First-principles data

Compound, Symmetry, Case, Theory, Remark, Anisotropic component (A∥ − A_iso)/2 of the ⁹¹Zr hyperfine tensor [MHz]
monoclinic ZrO2, P21/c, "Ca on Zr's site next to Ti on Zr's site, charge -1, spin 1/2, about C1 symmetry, nucleus: Zr with 7 O at 2.05 to 2.22 Å, 2.2 Å from the atom with the most spin", DD-PBE0 on HSE06 geometries, this charge is never the stable one; the isotropic part lacks core polarization, 0.33
HfZrO4, "Pc, No. 7", "complex formed by a lanthanum-on-hafnium substitution and the hydrogen interstitial (La_Hf–H_i), polar orthorhombic phase, Hf and Zr in alternate (001) planes, charge -1, spin 1/2, about C1 symmetry, nucleus: Zr with 7 O at 2.03 to 2.30 Å, 3.53 Å from the atom with the most spin", PBEsol on HSE06 geometries, "hardly checked against measurements for such a metal; this charge is never the stable one; the orbital term is left out, and may be large; the isotropic part lacks core polarization", -0.75